Calculations on a (1 1 0)-oriented surface of thortveitite (scandium pyrosilicate) (15.2 Å slab) with DFT-PBE yield a valence band maximum below the vacuum level of 7.20 eV.
With PBE+D3(BJ), we obtain for a freestanding sheet of AsIIr [P3m1] (number of layers: 2) (remark: doubtful) a vacuum work function of 4.30 eV.
Calculations on a P_Se center (site 1 of 3) in PtSSe3Sn [P3m1] (on 1 of 12 sublattice sites) with r2SCAN+rVV10 (remark: doubtful: it includes the strain energy of another functional's geometry) yield a substitution energy of 0.81 eV.
Calculations on ordered Na0.5Li0.5Ta0.5Nb0.5O3 [R3] with MACE-MPA-0 (machine-learned potential) yield an incompressibility of 98 GPa.
With PBE+D3(BJ), we obtain for a freestanding sheet of Bi2InS2SbTe4 [Pm] (number of layers: 3) (remark: doubtful) an E_vac − E_CBM of 4.39 eV.
Calculations on a (0 1 0)-oriented surface of PtPdSi2 (platinum palladium silicide) [Pmn2_1] (5.5 Å slab) with DFT-r2SCAN yield a vacuum work function of 5.09 eV.
Calculations on a MgS2SeZn2(11-20) slab [P3m1] (7.9 Å slab) with HSE06@PBE yield a calculated smallest valence-to-conduction band gap at the same k-point of 3.475 eV.
Calculations on a (10-10)-oriented surface of WAs (tungsten arsenide) [P6_3mc] (5.2 Å slab) with r2SCAN+rVV10 yield a vacuum work function of 4.91 eV.